hybrid DFT (HSE06) run on B2 HfNi finished: DOS near E_F (about ±0.2 eV) = 0.629 states/eV per atom, mean Fermi velocity ⟨v_F⟩ = 6.175 10⁵ m/s